isolated neutral Ba–Hg diatomic system, ΔE = E_pair − ΣE_atom, lowest electronic state identified
functional: scalar-relativistic MP2
remark: not checked against measurements
energy relative to the separated atoms at R = 3 Å: 0.450 eV
energy relative to the separated atoms at R = 3.25 Å: 0.125 eV
energy relative to the separated atoms at R = 3.5 Å: -0.016 eV

clean Si(111)-2×2 with adatoms, reaction BCl3(g) → BCl2* + Cl* (dissociative adsorption; BCl2 goes to the Si rest atom and Cl to the Si adatom) at an adatom and the nearest rest atom (bare Si and bare Si), 1.54 nm² cell
functional: r2SCAN+rVV10
remark: not checked against measurements
reactant adsorption energy (negative if bound): -1.39 eV
reaction energy relative to the separated reactants: -2.13 eV

conversion of adsorbed AlH3 and adsorbed CuI into adsorbed AlH3I and adsorbed Cu on Al-terminated θ-CuAl2(001)
functional: harmonic transition-state theory on optB88-vdW//rev-vdW-DF2
remark: the same calculation in rev-vdW-DF2 missed its lab check on barriers
log10 of the forward reaction rate per site in s⁻¹ at unit coverages and 200 °C: 7.1
log10 of the forward reaction rate per site in s⁻¹ at unit coverages and 300 °C: 8.1
log10 of the forward reaction rate per site in s⁻¹ at unit coverages and 400 °C: 8.9

bare TiN(100), reaction ZnEt2 → ZnEt* + Et* (ZnEt2 = diethylzinc), 1.16 nm² cell, gas at 10 Pa
functional: transition-state theory on rev-vdW-DF2//r2SCAN+rVV10
remark: this method missed its lab check on sticking probabilities; the product can fall back, so it assumes a further step that takes 1 s; with estimated vibrations
lg(r_net / s⁻¹) per site, competing pathways excluded, T = 150 °C: -10.0
lg(r_net / s⁻¹) per site, competing pathways excluded, T = 250 °C: -10.7
lg(r_net / s⁻¹) per site, competing pathways excluded, T = 350 °C: -11.1
lg(r_net / s⁻¹) per site, competing pathways excluded, T = 450 °C: -11.4